First-principles data

ordered Sn$_{0.375}$Ge$_{0.375}$Si$_{0.25}$ (No. 25), +2% [010] uniaxial strain | PBE+D3(BJ) | strain energy 3.101 meV/atom | σ (uniaxial, tension positive) 1.823 GPa